Computed values

According to DFT-LDA, orthorhombic CdBeH2F2 [Cmmm] has a calculated smallest direct gap of 2.974 eV.
According to GW (G₀W₀@PBE), trigonal GaAl2As3 [P3m1] has a calculated smallest direct gap of 1.963 eV.